DFT results

Task: estimate the LAK on r2SCAN geometries result for a Ga atom (neighbours O at 1.83, 1.85 and 1.92 Å; nearest metal Zn at 2.64 Å; 2.44 Å from the defect) with the most spin in its sphere at an O vacancy holding one H (charge 0; as H on metal; the missing O was bonded to 2 Ga and 2 Zn; nearest metals Zn at 1.9 Å, Zn at 2.0 Å, Ga at 2.4 Å, Ga at 2.4 Å and Zn at 3.1 Å) in gallium zinc oxide (amorphous, 1 Ga per 1 Zn) (remark: a learned potential made the glass; this form is never the stable one in HSE06).
Answer: integrated s spin density within the atom's PAW sphere 0.101 electrons, p spin population ρ_p inside the atom's PAW sphere 0.098 electrons and net spin of d character in the atom's projector augmented-wave sphere 0.009 electrons

Task: estimate the r²SCAN result for an H atom (neighbours Zn at 1.71 Å (which has 4 O), In at 2.21 Å (5 O); nearest O at 2.57 and 2.63 Å) with the most spin in its sphere at interstitial H (charge 0; as H on metal; nearest metals Zn at 1.7 Å, In at 2.2 Å, Ga at 2.7 Å, Ga at 3.1 Å and Ga at 3.2 Å) in amorphous InGaZnO4 (remark: a learned potential made the glass; the structure isn't a minimum in HSE06; this form is never the stable one in HSE06).
Answer: integrated s spin density within the atom's PAW sphere 0.181 electrons

Q: What does r²SCAN give for a Zn atom (neighbours O at 1.91, 1.93, 1.93 and 2.04 Å; nearest metal Zn at 2.90 Å; 3.13 Å from the defect) at interstitial H (charge 0; as H on metal; nearest metals Zn at 1.8 Å, Ga at 1.9 Å, Ga at 2.8 Å, Ga at 2.8 Å and Zn at 3.1 Å) in amorphous In-Ga-Zn oxide (In:Ga:Zn = 1:3:2) (remark: a learned potential made the glass; this form is never the stable one in HSE06)?
A: The integrated s spin density within the atom's PAW sphere is -0.003 electrons, the p spin population ρ_p inside the atom's PAW sphere is -0.003 electrons and the net spin of d character in the atom's projector augmented-wave sphere is 0.018 electrons.

Q: What does LAK on r2SCAN geometries give for a Ga atom (neighbours O at 1.83, 1.91, 1.92, 1.99 and 2.16 Å; nearest metal Ga at 2.84 Å; 4.91 Å from the defect) at an O vacancy (charge +1; the missing O was bonded to 2 Ga and 1 Zn; nearest metals Ga at 1.4 Å, Ga at 1.8 Å, Zn at 2.6 Å, Ga at 3.5 Å and Zn at 3.6 Å) in gallium zinc oxide (amorphous, 2 Ga per 1 Zn) (remark: a learned potential made the glass; this form is never the stable one in HSE06)?
A: The integrated s spin density within the atom's PAW sphere is 0.001 electrons, the p spin population ρ_p inside the atom's PAW sphere is 0.001 electrons and the net spin of d character in the atom's projector augmented-wave sphere is 0.001 electrons.

Task: estimate the HSE06 on r2SCAN geometries result for a Ga atom (neighbours O at 1.84, 1.84, 1.85 and 1.87 Å; nearest metal Zn at 2.95 Å; 2.94 Å from the defect) at interstitial H (charge 0; as H on metal; nearest metals Zn at 1.8 Å, Zn at 1.8 Å, Ga at 2.9 Å, Ga at 2.9 Å and Zn at 3.2 Å) in amorphous In-Ga-Zn-O (In:Ga:Zn = 1:3:6) (remark: a learned potential made the glass; the structure isn't a minimum in HSE06; this form is never the stable one in HSE06).
Answer: integrated s spin density within the atom's PAW sphere -0.002 electrons, p spin population ρ_p inside the atom's PAW sphere -0.003 electrons and net spin of d character in the atom's projector augmented-wave sphere 0.002 electrons

Task: estimate the r²SCAN result for a Ga atom (neighbours O at 1.84, 1.85, 1.85 and 1.91 Å; nearest metal Ga at 2.91 Å; 6.9 Å from the defect) at an O vacancy holding one H (charge 0; as H on metal; the missing O was bonded to 3 Ga; nearest metals Ga at 1.8 Å, Ga at 1.8 Å, Ga at 1.9 Å, Ga at 3.1 Å and Ga at 3.7 Å) in am-Ga2O3 (remark: a learned potential made the glass; this form is never the stable one in HSE06).
Answer: integrated s spin density within the atom's PAW sphere 0.003 electrons, p spin population ρ_p inside the atom's PAW sphere 0.003 electrons and net spin of d character in the atom's projector augmented-wave sphere 0.001 electrons

Q: What does LAK on r2SCAN geometries give for an In atom (neighbours O at 2.03, 2.13, 2.16 and 2.54 Å; nearest metal Zn at 3.02 Å; 1.86 Å from the defect) with the most spin in its sphere at an O vacancy (charge +1; the missing O was bonded to 4 In; nearest metals In at 1.9 Å, In at 2.0 Å, In at 2.5 Å, Zn at 2.9 Å and In at 3.0 Å) in indium zinc oxide (amorphous, 1 In per 2 Zn) (remark: a learned potential made the glass; it may ionize in a larger cell; this form is never the stable one in HSE06)?
A: The integrated s spin density within the atom's PAW sphere is 0.091 electrons, the p spin population ρ_p inside the atom's PAW sphere is 0.066 electrons and the net spin of d character in the atom's projector augmented-wave sphere is 0.004 electrons.

Q: What does HSE06 on r2SCAN geometries give for a Ga atom (neighbours O at 1.82, 1.86, 1.87 and 1.95 Å; nearest metal Ga at 2.98 Å; 4.5 Å from the defect) at an O vacancy holding one H (charge 0; as H on metal; the missing O was bonded to 3 Ga; nearest metals Ga at 1.5 Å, Ga at 1.8 Å, Ga at 2.1 Å, Ga at 3.2 Å and Ga at 3.7 Å) in gallium zinc oxide (amorphous, 5 Ga per 1 Zn) (remark: a learned potential made the glass; this form is never the stable one in HSE06)?
A: The integrated s spin density within the atom's PAW sphere is 0.003 electrons, the p spin population ρ_p inside the atom's PAW sphere is 0.003 electrons and the net spin of d character in the atom's projector augmented-wave sphere is 0.001 electrons.

Task: estimate the r²SCAN result for an H atom (neighbours Ga at 1.57 Å (which has 4 O); nearest O at 2.47 and 2.63 Å) at an O vacancy holding one H (charge 0; as H on metal; the missing O was bonded to 2 Ga; nearest metals Ga at 1.8 Å, Ga at 2.5 Å, Zn at 2.7 Å, Ga at 2.8 Å and Zn at 3.0 Å) in amorphous In-Ga-Zn-O (In:Ga:Zn = 1:4:1) (remark: a learned potential made the glass; this form is never the stable one in HSE06).
Answer: integrated s spin density within the atom's PAW sphere 0.002 electrons

Q: What does LAK on r2SCAN geometries give for an In atom (neighbours O at 2.09, 2.24, 2.26, 2.31 and 2.36 Å; nearest metal In at 3.26 Å; 2.0 Å from the defect) with the most spin in its sphere at an O vacancy (charge +1; the missing O was bonded to 2 In and 2 Zn; nearest metals In at 2.0 Å, Zn at 2.0 Å, In at 2.5 Å, Zn at 2.7 Å and Zn at 3.1 Å) in amorphous In-Ga-Zn-O (In:Ga:Zn = 5:1:6) (remark: a learned potential made the glass; it may ionize in a larger cell; this form is never the stable one in HSE06)?
A: The integrated s spin density within the atom's PAW sphere is 0.105 electrons, the p spin population ρ_p inside the atom's PAW sphere is 0.049 electrons and the net spin of d character in the atom's projector augmented-wave sphere is 0.001 electrons.